First-principles data

ordered InAs0.5P0.5 in No. 115
functional: r²SCAN+rVV10
magnetization M: 0.0 Bohr magnetons per atom

Ag2CrO4 in No. 62
functional: HSE06 hybrid DFT
magnetization M: 0.0 Bohr magnetons per atom